Compound	Space group	System	Functional	Result
Zr₃NbC₂N₂	P6̄m2, No. 187	neutral missing carbon atom (VC), 32-atom cell	r²SCAN	density of states within about 0.4 eV of the Fermi level 0.295 states/eV per atom
In3Sn3Se8	R-3m	Te substituting for Se (next to 1 In and 3 Sn), 1 in 16	HSE06	density of states within about 0.4 eV of the Fermi level 0.319 states/eV per atom
Ge₅Si₂C	Pm, No. 6	-	v2-sregTM	density of states within about 0.4 eV of the Fermi level 0.104 states/eV per atom
RuCo₂Ni₂Al₅	Cm, No. 8	cobalt-site rhodium (RhCo) (14-fold site), 1 in 6	PBEsol	density of states within about 0.4 eV of the Fermi level 0.462 states/eV per atom; spin polarisation near the Fermi level 1.32 %; net spin moment of the cell 3.862 μB; largest spin moment on one atom 0.671 μB
MgWRh₆	P4/mmm, No. 123	neutral tungsten antisite on the rhodium site (WRh) (site 1 of 2), 32-atom cell	HISS	density of states within about 0.4 eV of the Fermi level 0.461 states/eV per atom
Cu2GeS3	Imm2	P substituting for S (next to 3 Cu and 1 Ge), 1 in 15	LDA	density of states within about 0.4 eV of the Fermi level 0.212 states/eV per atom
Fe₂Co₃	P3m1, No. 156	iron-site aluminum (AlFe) (site 1 of 4), 6.25% Al	r²SCAN	density of states within about 0.4 eV of the Fermi level 0.846 states/eV per atom; spin polarisation near the Fermi level -70.41 %; largest spin moment on one atom 2.852 μB
Bi₃Se₄	R3̄m, No. 166	bismuth-site calcium (CaBi) (site 2 of 2), 1 in 12	rVV10	density of states within about 0.4 eV of the Fermi level 0.347 states/eV per atom